crystal & space group & case & functional & remark & result \\
\hline
gaseous TiCpBr3⁺ & - & doublet, cation of: tribromo(cyclopentadienyl)titanium & ωB97X-D3(BJ) & - & zero-point energy correction 2.426 eV \\
alpha-aluminum oxide & R-3c & Al interstitial ($\mathrm{Al_{i}}$), charge 0, spin 1/2, about C3 symmetry, nucleus: O with 4 Al at 1.83 to 2.02 Å, 3.67 Å from the atom with the most spin, mean of 3 alike & DD-PBE0 on HSE06 geometries & the state is in doubt & a$_{iso}$(¹⁷O) -4.04 MHz; electron–nuclear dipolar coupling constant T for ¹⁷O (A∥ = A$_{iso}$ + 2T) -0.38 MHz; ¹⁷O C$_Q$ 2.04 MHz; Voronoi atomic spin population ρ 0.002 electrons \\